Calculated properties

With r2SCAN meta-GGA, we obtain for Mo2IrRh [P4/mmm, no. 123] a D(E) averaged from about 0.2 eV below to about 0.2 eV above EF of 0.493 states/eV per atom, a mean carrier speed at the Fermi energy of 7.247 10⁵ m/s, a directionally averaged bare plasma frequency of 7.375 eV, a bare in-plane plasma frequency ωp,ab of 7.564 eV, an intraband plasma frequency ωp (E ∥ c) of 6.982 eV and a mean ρ0 × λ over crystal directions of 7.565 10⁻¹⁶ Ω m².

With HSE12s, we obtain for WSi [P213] (on the lattice of CrSi) a D(E) averaged from about 0.2 eV below to about 0.2 eV above EF of 0.353 states/eV per atom.

Calculations on SrCaCo4Ge4 [Cmmm] with DFT (PBEsol) yield a D(E) averaged from about 0.2 eV below to about 0.2 eV above EF of 0.451 states/eV per atom, a Hill-averaged shear modulus GH of 64.88 GPa, an E_Hill of 159.7 GPa, a Poisson's ratio (Hill) of 0.231, a longitudinal acoustic velocity (polycrystalline average) of 5.264 km s⁻¹ and a polycrystalline transverse sound velocity of 3.114 km s⁻¹.

With optB88-vdW, we obtain for hafnium ditelluride (HfTe2) [R-3m, no. 166] a D(E) averaged from about 0.2 eV below to about 0.2 eV above EF of 0.177 states/eV per atom.

With BLYP, we obtain for FeIrNi [I4mm, no. 107] a D(E) averaged from about 0.2 eV below to about 0.2 eV above EF of 1.189 states/eV per atom, a mean carrier speed at the Fermi energy of 3.318 10⁵ m/s, a spin polarization ratio near the Fermi energy of 8.41 % and a largest single-site spin moment (m_max) of 2.320 μB.

With WC, we obtain for LiCu2Si [Fm-3m, no. 225] (at a pressure of 20 GPa) a D(E) averaged from about 0.2 eV below to about 0.2 eV above EF of 0.199 states/eV per atom and a mean carrier speed at the Fermi energy of 11.28 10⁵ m/s.

With HSE06 hybrid DFT, we obtain for ordered Hf0.5Ti0.5Li [P4mm, no. 99] (lattice parameters set to HfTiAg2 values) a D(E) averaged from about 0.2 eV below to about 0.2 eV above EF of 0.602 states/eV per atom and a mean carrier speed at the Fermi energy of 3.935 10⁵ m/s.

Calculations on TiCuZnAl [Pmmm, no. 47] with r2SCAN meta-GGA yield a D(E) averaged from about 0.2 eV below to about 0.2 eV above EF of 0.631 states/eV per atom and a mean carrier speed at the Fermi energy of 3.895 10⁵ m/s.

With HSE06 hybrid DFT, we obtain for molybdenum triboride (MoB3) [C2/m, no. 12] a D(E) averaged from about 0.2 eV below to about 0.2 eV above EF of 0.246 states/eV per atom.

Calculations on ordered Zr0.5Ti0.5Se2 [P2/m, no. 10] with rVV10 yield a D(E) averaged from about 0.2 eV below to about 0.2 eV above EF of 0.213 states/eV per atom.

Calculations on FeIr4Ge3 [P4/mmm, no. 123] with HSEsol yield a D(E) averaged from about 0.2 eV below to about 0.2 eV above EF of 0.457 states/eV per atom, a spin polarization ratio near the Fermi energy of -12.17 % and a largest single-site spin moment (m_max) of 3.497 μB.

Calculations on Hf2Pd3Ag [P4mm, no. 99] with HSEsol+SOC yield a D(E) averaged from about 0.2 eV below to about 0.2 eV above EF of 0.258 states/eV per atom.